DFT results

compound  symmetry  method  remark  net magnetization [μB/atom]
Mn2SiO6  C2/m  r²SCAN+U  -  0.0
ZrFe2Co2Al8  P4/nmm  r2SCAN meta-GGA  -  0.0
ZrV2S5  P-1  r²SCAN+rVV10  the magnetic order is undecided  0.5
Mo2FeRu2Si  P-6m2  r2SCAN meta-GGA  -  0.0